Simulation summary

tetragonal CrV8 [I4/mmm], (100)-oriented surface, 4.4 Å thick film
functional: HSE03
work function: 3.79 eV

Pt4Si [P4/nmm], (100) surface, 7.9 Å film
functional: HSE06
work function: 5.29 eV

SrMg2Pt [Cmcm], (001) surface, 12.2 Å film
functional: HSE06
work function: 3.28 eV

Zr2SSe3, point defect P_Se (site 3 of 3) in a sheet, 1/18 substitution
functional: SOGGA
remark: doubtful
work function: 5.96 eV

tetragonal Mo2WTa3 [P4/mmm], (101)-oriented surface, 9.1 Å thick film
functional: HSE06
work function: 3.76 eV

SnAg3, film, in (100) orientation,, ~9 Å slab cut parallel to {11-20} of the hexagonal parent structure, with Cu occupying the outermost Ag sites
functional: HSE06
work function: 4.33 eV

Ti5Ga3 [I4/mcm], (101) surface, 6.6 Å film
functional: PBEsol
work function: 3.88 eV

PdPt8, film, in (110) orientation,, thickness ≈ 12 Å, indexed as {100} in the underlying cubic cell, Ir substituted for the outermost Pt
functional: HSE12s
work function: 6.08 eV

Ir4In2CaGe4, film, in (001) orientation,, around 13 Å in thickness, indices relative to the ordered structure's axes, outermost Ge exchanged for Pb
functional: LDA
work function: 4.32 eV

monoclinic Mo2V6Nb [C2/m], (001)-oriented surface, 8.7 Å thick film
functional: GAM
work function: 3.57 eV

rhombohedral ZnCuPt2 [R-3m], (11-20)-oriented surface, 8.3 Å thick film
functional: LDA
work function: 5.12 eV

tetragonal SnSc3O [P4/mbm], (101)-oriented surface, 12.7 Å thick film
functional: r2SCAN
work function: 2.95 eV

orthorhombic PtLaGe2 [Cmcm], (001)-oriented surface, 11.0 Å thick film
functional: rev-vdW-DF2
work function: 3.86 eV

hexagonal MoAs [P-6m2], (11-20)-oriented surface, 5.0 Å thick film
functional: HSE06
work function: 4.70 eV

tetragonal PdNb [P4/mmm], (110)-oriented surface, 9.8 Å thick film
functional: BLYP
work function: 3.87 eV

Ca2PdCuAl4 [Amm2], (010) surface, 10.4 Å film
functional: vdW-DF2
work function: 4.03 eV

tetragonal Bi2Fe [I4/mcm], (101)-oriented surface, 8.7 Å thick film
functional: r2SCAN
work function: 3.97 eV

hexagonal AlRuTi4N2 [P-6m2], (11-20)-oriented surface, 5.9 Å thick film
functional: HSE06
work function: 3.37 eV

ZnMgSr2, film, in (110) orientation,, around 14 Å in thickness, indices relative to the ordered structure's axes, outermost Zn exchanged for Cd
functional: r2SCAN
work function: 2.80 eV

tetragonal CuPt2Co [I4/mmm], (100)-oriented surface, 5.7 Å thick film
functional: v2-sregTM
work function: 5.15 eV

BaSr2Zn4 [Immm], (100) surface, 6.6 Å film
functional: HSE06
work function: 2.93 eV

tetragonal BiInAu2Ba [I-4m2], (100)-oriented surface, 9.4 Å thick film
functional: r2SCAN
work function: 3.69 eV

TiAuAl [I4mm], (100) surface, 8.8 Å film
functional: r2SCAN
work function: 3.83 eV

orthorhombic InSc2N [Cmcm], (001)-oriented surface, 9.0 Å thick film
functional: HSE06
work function: 3.32 eV

Ta5Pd [P4/mmm], (110) surface, 7.0 Å film
functional: HISS
work function: 4.68 eV

NbGeTe4 [Cmc21], sheet, 2 layers
functional: rVV10
work function: 4.63 eV

monoclinic Mo8Nb2Hf [C2/m], (001)-oriented surface, 6.9 Å thick film
functional: r2SCAN
work function: 3.70 eV

Ta3Au2 [I4/mmm], (001) surface, 22.8 Å film
functional: WC
work function: 4.72 eV

monoclinic BiScS2 [C2/c], (010)-oriented surface, 9.1 Å thick film
functional: BEEF-vdW
work function: 4.54 eV

TaPd3, (10-10) film, about 14 Å thick ({10-10} on the underlying hexagonal axes), with Ni for the outermost Pd
functional: PBEsol
work function: 4.90 eV

orthorhombic YB [Cmcm], (100)-oriented surface, 3.5 Å thick film
functional: HSE06
work function: 2.71 eV

tetragonal Mg3Ba4 [I4/mmm], (101)-oriented surface, 4.2 Å thick film
functional: LDA
work function: 1.17 eV